Calculated properties

| Formula | Space group | System | Functional | Result |
|---|---|---|---|---|
| YAlSi2 | P-3m1 | - | r2SCAN | atomic volume 20 A^3/atom |
| RuRhNi2Al4 | P4/mmm | Cu substitutional on Ru (Cu_Ru), 1 out of 4 | optB86b-vdW | average DOS within approximately ±0.4 eV of the Fermi level 0.435 states/eV per atom |